{"formula": "glassy (HfO₂)₀.₄₄(ZrO₂)₀.₁₁(TeO₂)₀.₄₅", "xc": "r2SCAN+rVV10", "remark": "a learned potential made the glass", "mass density ρ_m [g cm⁻³]": 6.831, "elastic modulus (E) [GPa]": 73.3, "cation coordination number (mean)": 5.28, "average bond length d_avg [Å]": 2.059, "formation energy [eV per atom]": -2.52}
{"formula": "glassy (In₂O₃)₀.₄₁₈(SnO₂)₀.₃₁₂(WO₃)₀.₂₇", "xc": "r2SCAN+rVV10", "remark": "a learned potential made the glass", "mass density ρ_m [g cm⁻³]": 7.005, "elastic modulus (E) [GPa]": 108, "cation coordination number (mean)": 5.74, "average bond length d_avg [Å]": 2.089, "formation energy [eV per atom]": -1.90}
{"formula": "glassy (HfO₂)₀.₆₇₅(Al₂O₃)₀.₂₅₂(La₂O₃)₀.₀₇₃", "xc": "r2SCAN+rVV10", "remark": "a learned potential made the glass", "mass density ρ_m [g cm⁻³]": 6.996, "elastic modulus (E) [GPa]": 136, "cation coordination number (mean)": 5.76, "average bond length d_avg [Å]": 2.070, "formation energy [eV per atom]": -3.55}
{"formula": "amorphous As24Sb6Se70", "xc": "a learned potential", "ρ_mass [g cm⁻³]": 4.392, "atomic density (N) [atoms/nm³]": 32.83}
{"formula": "melt-quenched amorphous Fe₆₄Ni₁₈B₁₀P₈", "xc": "DFT (r2SCAN)", "remark": "a learned potential made the glass", "mass density ρ_m [g cm⁻³]": 7.483, "mean coordination": 12.2, "average bond length d_avg [Å]": 2.508, "formation energy [eV per atom]": -0.0396}
{"formula": "tin zinc tungsten oxide glass (Sn0.47Zn0.33W0.2O1.87)", "xc": "r2SCAN+rVV10", "remark": "a learned potential made the glass", "mass density ρ_m [g cm⁻³]": 6.356, "elastic modulus (E) [GPa]": 91.7, "cation coordination number (mean)": 5.17, "average bond length d_avg [Å]": 2.000, "formation energy [eV per atom]": -1.84}
{"formula": "glassy (Ga₂O₃)₀.₅(In₂O₃)₀.₅", "xc": "r2SCAN+rVV10", "remark": "a learned potential made the glass", "mass density ρ_m [g cm⁻³]": 6.069, "average bond length d_avg [Å]": 2.034, "formation energy [eV per atom]": -1.89}
{"formula": "amorphous Si44Ge16Te40", "xc": "r2SCAN+rVV10", "remark": "a learned potential made the glass", "mass density ρ_m [g cm⁻³]": 4.346, "elastic modulus (E) [GPa]": 40.3, "mean coordination": 3.20, "average bond length d_avg [Å]": 2.495, "formation energy [eV per atom]": 0.0973}
{"formula": "glassy (SiO₂)₀.₇₇₃(Al₂O₃)₀.₂₂₇", "xc": "r2SCAN+rVV10", "remark": "a learned potential made the glass", "mass density ρ_m [g cm⁻³]": 2.356, "elastic modulus (E) [GPa]": 79.9, "cation coordination number (mean)": 4.08, "average bond length d_avg [Å]": 1.681, "formation energy [eV per atom]": -3.00}
{"formula": "glassy In₁₁As₁₇Se₇₂", "xc": "r2SCAN+rVV10", "remark": "a learned potential made the glass", "mass density ρ_m [g cm⁻³]": 4.708, "elastic modulus (E) [GPa]": 18.3, "average bond length d_avg [Å]": 2.519, "formation energy [eV per atom]": -0.140}
{"formula": "glassy Ge₁₈As₁₆Sb₅Te₆₁", "xc": "r2SCAN+rVV10", "remark": "a learned potential made the glass", "mass density ρ_m [g cm⁻³]": 5.414, "elastic modulus (E) [GPa]": 20.0, "mean coordination": 2.65, "average bond length d_avg [Å]": 2.682, "formation energy [eV per atom]": 0.0732}
{"formula": "glassy (TiO₂)₀.₆₂(GeO₂)₀.₃₃(ZrO₂)₀.₀₅", "xc": "r2SCAN+rVV10", "remark": "a learned potential made the glass", "mass density ρ_m [g cm⁻³]": 3.979, "elastic modulus (E) [GPa]": 85.9, "cation coordination number (mean)": 5.04, "average bond length d_avg [Å]": 1.890, "formation energy [eV per atom]": -2.77}
{"formula": "amorphous Si42Al31B16Mg11 oxide", "xc": "r2SCAN+rVV10", "remark": "a learned potential made the glass", "mass density ρ_m [g cm⁻³]": 2.578, "elastic modulus (E) [GPa]": 84.9, "cation coordination number (mean)": 4.07, "average bond length d_avg [Å]": 1.709, "formation energy [eV per atom]": -2.96}
{"formula": "glassy Hf₀.₉Al₀.₁O₁.₇₅₂N₀.₁₃₂", "xc": "r2SCAN+rVV10", "remark": "a learned potential made the glass", "mass density ρ_m [g cm⁻³]": 9.186, "elastic modulus (E) [GPa]": 162, "cation coordination number (mean)": 6.17, "average bond length d_avg [Å]": 2.090, "formation energy [eV per atom]": -3.54}
{"formula": "glassy Ge₅Sb₄₈Se₄₇", "xc": "r2SCAN+rVV10", "remark": "a learned potential made the glass", "mass density ρ_m [g cm⁻³]": 5.387, "elastic modulus (E) [GPa]": 22.0, "mean coordination": 2.73, "average bond length d_avg [Å]": 2.690, "formation energy [eV per atom]": -0.110}
{"formula": "amorphous Sn34Ga33Zn33 oxide", "xc": "r2SCAN+rVV10", "remark": "a learned potential made the glass", "mass density ρ_m [g cm⁻³]": 5.964, "elastic modulus (E) [GPa]": 108, "cation coordination number (mean)": 5.01, "average bond length d_avg [Å]": 1.995, "formation energy [eV per atom]": -1.78}
{"formula": "glassy Sn₁₅Te₈₅", "xc": "r2SCAN+rVV10", "remark": "a learned potential made the glass", "mass density ρ_m [g cm⁻³]": 5.958, "elastic modulus (E) [GPa]": 22.0, "mean coordination": 2.67, "average bond length d_avg [Å]": 2.931, "formation energy [eV per atom]": 0.0302}
{"formula": "glassy (Ta₂O₅)₀.₃₈₄(Al₂O₃)₀.₂₁₆(HfO₂)₀.₄", "xc": "r2SCAN+rVV10", "remark": "a learned potential made the glass", "mass density ρ_m [g cm⁻³]": 7.189, "elastic modulus (E) [GPa]": 111, "cation coordination number (mean)": 5.60, "average bond length d_avg [Å]": 1.971, "formation energy [eV per atom]": -3.23}
{"formula": "glassy (Al₂O₃)₀.₂₇₇(Y₂O₃)₀.₂₆₂(ZrO₂)₀.₄₆₂", "xc": "r2SCAN+rVV10", "remark": "a learned potential made the glass", "mass density ρ_m [g cm⁻³]": 4.625, "elastic modulus (E) [GPa]": 134, "cation coordination number (mean)": 5.71, "average bond length d_avg [Å]": 2.102, "formation energy [eV per atom]": -3.58}
{"formula": "glassy (Ta₂O₅)₀.₂₃₅(HfO₂)₀.₃₉₅(ZrO₂)₀.₃₇", "xc": "r2SCAN+rVV10", "remark": "a learned potential made the glass", "mass density ρ_m [g cm⁻³]": 7.785, "elastic modulus (E) [GPa]": 128, "cation coordination number (mean)": 6.28, "average bond length d_avg [Å]": 2.072, "formation energy [eV per atom]": -3.42}
{"formula": "glassy (Ta₂O₅)₀.₂₈₂(HfO₂)₀.₄₁(SrO)₀.₃₀₈", "xc": "r2SCAN+rVV10", "remark": "a learned potential made the glass", "mass density ρ_m [g cm⁻³]": 7.546, "elastic modulus (E) [GPa]": 93.3, "cation coordination number (mean)": 6.25, "average bond length d_avg [Å]": 2.184, "formation energy [eV per atom]": -3.35}
{"formula": "glassy Ga₂₈As₃₆Se₃₆", "xc": "r2SCAN+rVV10", "remark": "a learned potential made the glass", "mass density ρ_m [g cm⁻³]": 4.869, "elastic modulus (E) [GPa]": 39.7, "mean coordination": 3.19, "average bond length d_avg [Å]": 2.461, "formation energy [eV per atom]": -0.299}
{"formula": "glassy Ge₂₁Si₄₂Se₃₇", "xc": "r2SCAN+rVV10", "remark": "a learned potential made the glass", "mass density ρ_m [g cm⁻³]": 3.717, "elastic modulus (E) [GPa]": 46.6, "mean coordination": 3.25, "average bond length d_avg [Å]": 2.373, "formation energy [eV per atom]": -0.0946}
{"formula": "glassy Hf₀.₇₅Zr₀.₁₉Al₀.₀₆O₀.₇₈₈N₀.₇₈₈", "xc": "r2SCAN+rVV10", "remark": "a learned potential made the glass", "mass density ρ_m [g cm⁻³]": 8.905, "elastic modulus (E) [GPa]": 164, "cation coordination number (mean)": 5.82, "average bond length d_avg [Å]": 2.134, "formation energy [eV per atom]": -2.65}
{"formula": "amorphous Ta86Zn14 oxide", "xc": "r2SCAN+rVV10", "remark": "a learned potential made the glass", "mass density ρ_m [g cm⁻³]": 7.395, "elastic modulus (E) [GPa]": 91.0, "cation coordination number (mean)": 5.51, "average bond length d_avg [Å]": 1.966, "formation energy [eV per atom]": -2.91}
{"formula": "glassy (ZnO)₀.₆₆(SiO₂)₀.₁₉(WO₃)₀.₁₅", "xc": "r2SCAN+rVV10", "remark": "a learned potential made the glass", "mass density ρ_m [g cm⁻³]": 5.227, "elastic modulus (E) [GPa]": 77.9, "cation coordination number (mean)": 4.37, "average bond length d_avg [Å]": 1.897, "formation energy [eV per atom]": -2.07}
{"formula": "amorphous Co70B25Ga5", "xc": "DFT (r2SCAN)", "remark": "a learned potential made the glass", "mass density ρ_m [g cm⁻³]": 8.197, "mean coordination": 12.0, "average bond length d_avg [Å]": 2.379, "formation energy [eV per atom]": -0.00569}
{"formula": "amorphous Al79Zn21 oxide", "xc": "r2SCAN+rVV10", "remark": "a learned potential made the glass", "mass density ρ_m [g cm⁻³]": 3.565, "elastic modulus (E) [GPa]": 141, "cation coordination number (mean)": 4.44, "average bond length d_avg [Å]": 1.842, "formation energy [eV per atom]": -2.92}
{"formula": "amorphous Ta50Si43Ti7 oxide", "xc": "r2SCAN+rVV10", "remark": "a learned potential made the glass", "mass density ρ_m [g cm⁻³]": 5.170, "elastic modulus (E) [GPa]": 80.0, "cation coordination number (mean)": 4.80, "average bond length d_avg [Å]": 1.819, "formation energy [eV per atom]": -3.00}
{"formula": "glassy (ZrO₂)₀.₆₈₄(Ta₂O₅)₀.₃₁₆", "xc": "r2SCAN+rVV10", "remark": "a learned potential made the glass", "mass density ρ_m [g cm⁻³]": 6.786, "elastic modulus (E) [GPa]": 112, "cation coordination number (mean)": 6.10, "average bond length d_avg [Å]": 2.059, "formation energy [eV per atom]": -3.33}
{"formula": "glassy Ge₅As₁₃Te₅₆Se₂₆", "xc": "r2SCAN+rVV10", "remark": "a learned potential made the glass", "mass density ρ_m [g cm⁻³]": 5.191, "elastic modulus (E) [GPa]": 17.0, "mean coordination": 2.37, "average bond length d_avg [Å]": 2.649, "formation energy [eV per atom]": 0.0496}
{"formula": "glassy Ge₂₁As₁₀Sb₁₈Se₅₁", "xc": "a learned potential", "ρ_mass [g cm⁻³]": 4.731, "atomic density (N) [atoms/nm³]": 33.54, "mean coordination number ⟨r⟩": 2.787}